Calculations on a neutral Al vacancy in Al2S3 in I41md (40-atom cell) with GGA-PBEsol yield a calculated gap between filled and empty levels of 0.508 eV.
Calculations on Cu₂Mg₂Ca in No. 139 with GGA-PBEsol yield a density of states within about 0.4 eV of the Fermi level of 0.470 states/eV per atom.
With r²SCAN, we obtain for Ni₅Pt₆Si in No. 65 a volume of 13.1 Å³ per atom.
With SCAN+rVV10, we obtain for AlTa₃C₂ MAX phase a density of states within about 0.4 eV of the Fermi level of 0.178 states/eV per atom.